Q: What does SevenNet-0 (machine-learned potential) give for CdHg2Zn2Se5 in R3m?
A: The enthalpy of formation is -0.47 eV/atom.

Q: What does HSE06+D3(BJ) give for MgVI3Br in C2/m?
A: The enthalpy of formation is -1.52 eV/atom.

Q: What does PET-OMAD-S (machine-learned potential) give for Sn2CGe in R3m?
A: The enthalpy of formation is 0.61 eV/atom.

Task: estimate the r2SCAN+D3(BJ)-ATM result for MgBeSe2 in I-42d.
Answer: enthalpy of formation -1.16 eV/atom